First-principles data

- Ni0.762Co0.238Si2 (Fm-3m), random alloy: DFT (r2SCAN) average Ni–Si nearest-neighbor distance 2.32 Å, average Co–Si nearest-neighbor distance 2.30 Å
- Ga0.938Fe0.062P (F-43m, cubic), chemically disordered alloy: DFT (r2SCAN) average Ga–P nearest-neighbor distance 2.36 Å, average Fe–P nearest-neighbor distance 2.33 Å
- Sc2S1.1Se1.9 (Fddd), random alloy: DFT (r2SCAN) average Sc–S nearest-neighbor distance 2.60 Å, average Sc–Se nearest-neighbor distance 2.70 Å
- Cu2Cd0.333Zn0.667GeSe4 (I-42m, tetragonal), chemically disordered alloy: DFT (r2SCAN) average Cd–Se nearest-neighbor distance 2.65 Å, average Zn–Se nearest-neighbor distance 2.48 Å
- Ni0.75Co0.25O (Fm-3m, cubic), chemically disordered alloy: r2SCAN+U average Ni–O nearest-neighbor distance 2.10 Å, average Co–O nearest-neighbor distance 2.12 Å
- Mg0.375Zn0.625SiP2 (I-42d, tetragonal), chemically disordered alloy: DFT (r2SCAN) average Mg–P nearest-neighbor distance 2.50 Å, average Zn–P nearest-neighbor distance 2.39 Å
- Sb1.917Rh0.083Se3 (Pnma, orthorhombic), chemically disordered alloy: r2SCAN+rVV10 average Sb–Se nearest-neighbor distance 2.91 Å, average Rh–Se nearest-neighbor distance 2.55 Å
- Zr0.75Lu0.25Ge2 (Cmcm, orthorhombic), chemically disordered alloy: DFT (r2SCAN) average Zr–Ge nearest-neighbor distance 2.91 Å, average Lu–Ge nearest-neighbor distance 2.93 Å
- NiW0.25Mo0.75O4 (P2/c), random alloy: r2SCAN+U average W–O nearest-neighbor distance 1.94 Å, average Mo–O nearest-neighbor distance 1.94 Å
- Gd2Si0.5Ge0.5O5 (P21/c, monoclinic), chemically disordered alloy: DFT (r2SCAN) average Si–O nearest-neighbor distance 1.64 Å, average Ge–O nearest-neighbor distance 1.75 Å
- Co2MnGa0.25Sb0.75 (Fm-3m, cubic), chemically disordered alloy: DFT (r2SCAN) average Co–Ga nearest-neighbor distance 2.53 Å, average Co–Sb nearest-neighbor distance 2.56 Å
- Ca0.625Y0.375VO3 (Pnma, orthorhombic), chemically disordered alloy: r2SCAN+U average Ca–O nearest-neighbor distance 2.49 Å, average Y–O nearest-neighbor distance 2.42 Å
- Y0.75La0.25CoO3 (Pnma, orthorhombic), chemically disordered alloy: r2SCAN+U average Y–O nearest-neighbor distance 2.43 Å, average La–O nearest-neighbor distance 2.53 Å
- Ti2Al0.5In0.5C (P63/mmc, hexagonal), chemically disordered alloy: DFT (r2SCAN) average Ti–Al nearest-neighbor distance 2.95 Å, average Ti–In nearest-neighbor distance 2.97 Å, average NN distance d(Al–Al) 3.03 Å, average Al–In nearest-neighbor distance 3.10 Å, average NN distance d(In–In) 3.14 Å
- Ni0.733Fe0.267Al (Pm-3m, cubic), chemically disordered alloy: DFT (r2SCAN) average Ni–Al nearest-neighbor distance 2.49 Å, average Fe–Al nearest-neighbor distance 2.48 Å
- VMo0.25P0.75O5 (P4/n), random alloy: r2SCAN+U+rVV10 average Mo–O nearest-neighbor distance 1.75 Å, average P–O nearest-neighbor distance 1.53 Å